Simulation summary

Compound  Symmetry  Case  Method  Remark  Step formation energy per period [meV]  Step formation energy per length [meV/Å]
copper (Cu)  Fm-3m  non-close-packed step running along [11-2] on the (111) surface, unreconstructed, monatomic step, from vicinal (243), terrace width 7.6 Å  LDA on rescaled PBEsol geometries  the same calculation in r2SCAN+rVV10 missed its lab check  660  152.8